First-principles data

crystal, space group, case, theory, remark, result
one CH4 molecule on free-standing monolayer h-BN with a triangular nine-atom hole (six B and three N) whose 9 rim atoms each carry one H, -, -, RPBE-D3(0) on r2SCAN+rVV10 geometries, "r2SCAN+rVV10 missed its lab check on the few such cases measured; partly strain, at r2SCAN+rVV10's lattice constant", "energy at the top of the permeation barrier, measured from the gas-phase level 0.003 eV; permeation barrier from the physisorbed state 0.219 eV"
AlN, -, "Pd substituting for Al (PdAl), uncharged, 3 unpaired e⁻", r2SCAN + T-matrix, not checked against measurements; leaves out scattering by the defect's spin or reorientation, frequency of resonant phonon scattering 3.3 THz
Si–Ge bond cleavage in Si(GeH3)F2-GeH3 (a cluster model of SiGe) by OH⁻ in aqueous solution, -, "extra explicit waters: 3, etchant: 1 M, mechanism: associative", ωB97M-V/C-PCM//B3LYP-D4, "this method missed its lab check; in ωB97M-V/SMD it lies below a neighboring minimum, so is no barrier from that side", Gibbs energy change at 25 °C on going from the separated reactants to transition state 1 (Si-O formation accompanied by 2 H transfers) 33.2 kJ mol⁻¹
gas-phase dissociative ionization e⁻ + BMe3 → BMe2 + CH3⁺ + 2 e⁻, -, -, PBE0-D3(BJ)//ωB97X-D3(BJ), not checked against measurements, thermochemical reaction threshold ΔE(0 K) 14.28 eV
a 5-atom Al cluster on bare MgO(100), -, "lowest form found, unreacted with the surface", PBEsol, the same calculation in r2SCAN+rVV10 missed its lab check, "energy released per atom when isolated adatoms aggregate into the cluster (positive if exothermic) 1.28 eV; dissociation energy for loss of one atom as an isolated adatom 1.26 eV; excess energy per atom relative to the bulk metal 1.13 eV; cohesive energy per atom of the adsorbed cluster, including its bonding to the surface, vs. free atoms (positive = bound) 2.68 eV; fragmentation energy into adsorbed clusters of 3 and 2 atoms 2.24 eV"
amorphous Al2O3 with 7.2 OH per 100 Å² of surface, -, "reaction [C2H3O2]* + Mo(cht)(CO)3 → [C2H3O2]Mo(cht)(CO)2* + CO (Mo(cht)(CO)3 = tricarbonyl(cycloheptatriene)molybdenum) at a full inhibitor layer of acetic acid (bound by AcOH + OH* → C2H3O2* + H2O; 5.4 per nm²), cell footprint 1.11 nm², gas pressure set to 10 Pa", transition-state theory on ωB97M-V//r2SCAN+rVV10, not checked against measurements; an unconfirmed saddle; one patch of a glass that a learned potential made; the reference layer relaxed to a lower form; the slab has a lower form; with estimated vibrations, "activation energy of the reaction from the adsorbed state, from the local Arrhenius slope at 250 °C 1.72 eV; log10 of the rate constant from the adsorbed state in s⁻¹ at 250 °C -3.2; log10 k_r (reverse reaction, k_r in s⁻¹) at 250 °C 6.3; log10 of the probability of reaction per gas-surface collision at 250 °C -14.5"
"monoclinic HfO2(010) slab contacted on both sides by TiN(001), with a surplus of 3.7 O atoms nm⁻²", -, N atom (bonded to 5 Ti at 1.98 to 2.35 Å; 2.5 Å from the defect's centre; in the electrode's outer plane) at interstitial N (1.7 Å into the monoclinic HfO2(010) from the electrode's outer plane) in a stack, PBEsol ΔSCF on r2SCAN geometries, atoms' shifts narrowly missed their lab check; one small model of the interface; includes a wider rearrangement of the stack, "N 1s binding energy relative to the Fermi level, calibrated to one measured line 396.61 eV; shift in the nitrogen 1s binding energy from its average in the interior of the electrode in the structure without the defect -0.76 eV; initial-state contribution to the N 1s core-level shift relative to the mean line position inside the electrode without the defect -0.69 eV; N 1s BE shift due to core-hole screening, relative to the mean line inside the electrode with the defect absent -0.07 eV"
Si–N bond-breaking reaction between H2SO4 and Si(NH2)2(OH)-NHSiH3 (silicon nitride in the cluster approximation) under aqueous conditions, -, "microsolvated by 3 additional H2O, c(preassociated etchant) = 1 mol/L, associative path", LC-ωPBE-D3(BJ)/SMD//B3LYP-D4, this method missed its lab check, "G_rel of the reactant complex (RC) at 25 °C, with the infinitely separated reactants set to zero -33.0 kJ mol⁻¹; ΔG at 25 °C from the separated reactants to the first transition state (Si–O bond formation with hydrogen transfer) -22.3 kJ mol⁻¹; relative Gibbs energy of intermediate 1 (adduct, 25 °C, separated reactants = 0) -85.6 kJ mol⁻¹; G(TS2) − ΣG(isolated reactants) for the Si–O bond-forming step at 25 °C -57.7 kJ mol⁻¹; relative free energy at 25 °C of the adduct formed as the second intermediate, with the sum of the isolated reactants set to zero -75.5 kJ mol⁻¹; TS3 free energy vs. free reactants (H transfer with Si-O bond rupture, 25 °C) -62.7 kJ mol⁻¹"
amorphous InGaZnO4 (a-InGaZnO4), -, "O atom (bonded to 2 In, 1 Ga and 1 Zn; 3.77 Å from the defect) at an O vacancy (charge +2; the missing O was bonded to 2 In, 1 Ga and 1 Zn; nearest metals In at 2.3 Å, Zn at 2.4 Å, In at 2.5 Å, Ga at 2.8 Å and Zn at 3.3 Å)", LAK on r2SCAN geometries, such values missed their lab check; a learned potential made the glass, C_Q (e²qQ/h) of ¹⁷O 1.30 MHz
a free-standing (001) film of 3 cation layers cut from tetragonal (P42/nmc) HfO2, -, "indexed on a 3.6 × 3.6 × 5.2 Å cell, bare, held to its symmetry", r2SCAN+rVV10, not checked against measurements; keeps its phase only while its symmetry is held, "cation sublattice layer spacing L1–L2 (L1 at the surface, both faces averaged) 2.636 Å"
"Mn/h-BN free-standing monolayer with a pentagon-heptagon grain boundary, tilt angle 21.8°, homoelemental B-B bonds (one Mn atom)", -, at the energy maximum along the penetration reaction coordinate, r2SCAN+rVV10, -, structural deformation energy of the sheet 5.02 eV
surface reaction CHC(ads) → C2(ads) + H(ads) on Co/Si-terminated CoSi(100) with 13.7 Si adatoms per nm², -, 1.17 nm² surface supercell, harmonic transition-state theory on RPBE//rev-vdW-DF2, "the surface itself rearranges; the layer rearranges into a higher form than its reference, and a lower one may exist", "log10 of the reverse rate coefficient in s⁻¹ per surface site at 300 °C, for unit coverages of the reacting species 2.1"
Ru(0001) (clean surface), -, "reaction HfCp(NMe2)3 → C11H22HfN3* + H* (by C-H scission; HfCp(NMe2)3 = (cyclopentadienyl)tris(dimethylamido)hafnium) at a full inhibitor layer of bis(dimethylamino)dimethylsilane (bound by SiMe2(NMe2)2 → SiC6H17N2* + ½ H2; 1.9 per nm²), less one molecule per cell,, cell footprint 1.57 nm², gas pressure set to 10 Pa", transition-state theory on optB88-vdW//r2SCAN+rVV10, not checked against measurements; with estimated vibrations, "activation energy of the reaction from the adsorbed state, from the local Arrhenius slope at 250 °C 0.47 eV; log10 of the rate constant from the adsorbed state in s⁻¹ at 250 °C 8.6; log10 k_r (reverse reaction, k_r in s⁻¹) at 250 °C 5.5; log10 of the probability of reaction per gas-surface collision at 250 °C -0.1"
complexation equilibrium [MoF(H2O)5]²⁺ + F⁻ ⇌ [MoF2(H2O)4]⁺ + H2O in water, -, -, ωB97M-V/SMD//B3LYP-D4 with 12 explicit outer waters, this method missed its lab check; the method's mean absolute error on like measurements is 1.8 log units, log K for binding at 25 °C 3.4; standard Gibbs free energy of reaction at 25 °C -19.2 kJ mol⁻¹
"amorphous multicomponent oxide with In, Ga and Zn cations in a mole ratio of 1:1:4", -, "In atom (neighbours O at 2.01, 2.08, 2.10 and 2.24 Å; nearest metal Zn at 3.12 Å; 2.66 Å from the defect) at an O vacancy (charge +2; the missing O was bonded to 1 In, 1 Ga and 2 Zn; nearest metals Ga at 2.0 Å, Zn at 2.1 Å, Zn at 2.6 Å, In at 2.7 Å and Zn at 3.2 Å)", LAK on r2SCAN geometries, "such values missed their lab check, which had only other elements; a learned potential made the glass; includes a lasting rearrangement of the glass; the sign means little, as η is near 1", ¹¹⁵In quadrupolar coupling constant C_Q -328 MHz; quadrupole asymmetry parameter η 0.97
RuAl, Pm-3m, "in compression along [100], other stresses relaxed", PBEsol, -, compressive load per unit instantaneous area at 0.8% axial shortening 1.88 GPa; compressive load per unit instantaneous area at 2% axial shortening 4.87 GPa; compressive load per unit instantaneous area at 4% axial shortening 10.4 GPa; compressive load per unit instantaneous area at 6% axial shortening 17.1 GPa; compressive load per unit instantaneous area at 8% axial shortening 25.2 GPa; compressive load per unit instantaneous area at 10% axial shortening 34.7 GPa
reaction TaI* + H* → Ta* + HI* on N-terminated ε-TaN(10-11), -, -, RPBE//rev-vdW-DF2, "no saddle, and the path may rise further", "maximum energy along the proposed reaction path, relative to the separately adsorbed reactants 3.56 eV"
Al_Cu substitutional defect in amorphous Cu50Ta50, -, site-averaged, r²SCAN, a learned potential made the glass, Q_B(Al) 0.99 e; volume of the Bader basin of Al 9.1 Å^3; magnetic moment of Al 0.0 Bohr magnetons; NN distance around Al 2.38 Å
gaseous NbBr, -, name: niobium monobromide, ωB97X-D3(BJ), -, energy of zero-point vibrations 0.018 eV; ω_harm 286 cm⁻¹
gas-phase reaction AlBr3(AsH3) → AlBr3 + AsH3, -, -, a collision-limit estimate on PBE0-D3(BJ), not checked against measurements, upper bound on log10(k∞/s⁻¹) at 200 °C 9.9; upper bound on log10(k∞/s⁻¹) at 300 °C 11.2; upper bound on log10(k∞/s⁻¹) at 400 °C 12.1
MoCl5(ads) on β-Mo2N(001) (Mo/N-term.), -, -, rev-vdW-DF2, -, shortest bond from adsorbate Mo to surface Mo 2.95 Å; smallest bond length between Cl of the adsorbate and Mo of the surface 2.42 Å; longest molybdenum-chlorine bond length in the adsorbate 2.45 Å
otherwise H-passivated (110) surface of Si, -, "band of the Si-H stretch of SiH bonded to three Si (2 modes per cell) at the reacting site before the step PH3(g) → PH2* + H* (at two bonded surface atoms (bare Si and bare Si)), 1.3 nm² supercell", r2SCAN+rVV10, -, mean length of the bonds involved in the stretch 1.496 Å; longitudinal Cartesian force constant between the bonded atoms 15.7 eV/Å²
β-Si3N4 (0001) with surface densities of 6.0 nm⁻² for NH2 and 6.0 nm⁻² for NH, -, "surface N atom (bonded to 2 H, and to C of the adsorbate; 1.8 Å above the adsorbate-free surface's top heavy atom) beside reacted HCHO (turned into CH4NO (with NH2 from the slab, on Si)), 0.67 nm⁻² coverage", PBEsol ΔSCF on r2SCAN+rVV10 geometries, "its lab check passed, but had no case like this; other products may be lower", N 1s XPS binding energy referred to the vacuum level of the surface before adsorption and calibrated to a single measured peak 403.26 eV; ΔE_B(N 1s) relative to the substrate line 2.71 eV
"amorphous multicomponent oxide with In, Ga and Zn cations in a mole ratio of 3:2:1", -, "In atom (neighbours O at 2.07, 2.10, 2.11, 2.13 and 2.34 Å; nearest metal Zn at 2.94 Å; 2.56 Å from the defect) at interstitial H (charge +1; as a hydroxyl; nearest metals In at 2.6 Å, Ga at 2.6 Å, In at 2.8 Å, In at 3.1 Å and In at 3.1 Å)", r²SCAN, "not checked against measurements; a learned potential made the glass; includes a lasting rearrangement of the glass; without the cell's charged background, about 0.2 eV higher per unit of positive charge; with the core hole its sign may differ", "ΔE_B(In 1s, initial state) with respect to the pristine-film In average -0.02 eV; initial-state indium 1s core-electron binding energy minus that of the same atom without the defect -0.32 eV"
Ag, "Fm-3m, #225", "free-standing 2.37 nm thick (111) film, 10-layer slab", PBEsol on rescaled r2SCAN geometries, not checked against measurements, energy ΔE above the bulk crystalline phase (T = 0 K) 0.088 eV/atom; effective surface energy γ_eff at 0 K (excess energy per nominal area) 1.00 J m-2
elementary step COH* + * → CO* + H* on Ir(211), -, -, harmonic transition-state theory on rev-vdW-DF2, this method missed its lab check on barriers, "log10 of the rate constant of the forward reaction in s⁻¹ at 200 °C 10.1; log10 of the rate constant of the forward reaction in s⁻¹ at 300 °C 10.6; log10 of the rate constant of the forward reaction in s⁻¹ at 400 °C 10.9; log10 of the reverse rate coefficient in s⁻¹ per surface site at 300 °C, for unit coverages of the reacting species -1.1"
IrAl, Pm-3m, "free-standing 1.05 nm thick (100) film, 7 atomic layers, both faces Al-terminated", r²SCAN, "magnetic here, unlike the bulk, perhaps spuriously", "optimized spacing between layers 1 and 2, counted from the top surface 1.474 Å; optimized spacing between layers 2 and 3, counted from the top surface 1.555 Å; optimized spacing between layers 3 and 4, counted from the top surface 1.514 Å"
Ni2Si, Pnma, "(101) surface, outer planes as cut: Ni/Si/Ni/Ni at depths of 0.0/0.3/0.5/0.6 Å, axes: 5.0 × 3.7 × 7.0 Å", optB88-vdW//rev-vdW-DF2, not checked against measurements, E_surf 1.96 J m-2
clean Pd(111) surface after uptake of 3.8 H atoms/nm², -, "reaction 1/2 H2(g) → H(surface), surface unit cell of 0.79 nm²", r2SCAN+rVV10, this method missed its lab check; its electronic state is in doubt; r2SCAN+rVV10's magnetism here may be an artefact, ΔE_r averaged over coverage from 0 to this value -0.64 eV; ΔE_r averaged over the coverage interval starting at 1.3 nm⁻² and ending at this coverage -0.63 eV
Pt(111)/amorphous SiO2/Pt(111) MIM structure, -, interface (1), HSE06, one small model of the interface; run without spin; this method failed its lab check, electron Schottky barrier height at the metal/oxide interface 3.89 eV
"methyl-terminated amorphous SiO2 with residual OH (2.8 Si-CH3 and 1.4 OH per nm²), a model of SiOCH", -, "reaction [C2H3O2]* + HfCl4 → Cl* + [C2H3O2]HfCl3 at a full inhibitor layer of acetic acid (bound by AcOH + OH* → C2H3O2* + H2O; 0.7 per nm²), cell footprint 1.45 nm², gas pressure set to 10 Pa", transition-state theory on rev-vdW-DF2//r2SCAN+rVV10, not checked against measurements; one patch of a glass that a learned potential made; the slab may have a lower form; with estimated vibrations, log10 of the rate constant from the adsorbed state in s⁻¹ at 250 °C -0.8
isolated neutral Co–In diatomic system, -, "unrestricted formalism, lowest electronic state obtained", scalar-relativistic MP2, "less sure, as one determinant describes the pair poorly; unlike r2SCAN's", net number of unpaired electrons at 1.2 Å 2; net number of unpaired electrons at 1.8 Å 0.00